cubic Laves phase LaAl2 in Fd-3m by r2SCAN meta-GGA -> volume 22.4 A^3/atom